Calculated properties

gas-phase dissociative electron attachment e⁻ + InHMe2 → InHMe⁻ + CH3; B2GP-PLYP-D3(BJ)//ωB97X-D3(BJ) (remark: not checked against measurements); thermochemical threshold at 0 K: 1.42 eV